First-principles data

According to HSE, Mn3(AsO4)2 (P4332) has a net magnetic moment of 0.00 μB/atom.
At the HSE level, Cu2ScInO4 (P2/m) shows a formation energy of -1.86 eV/atom.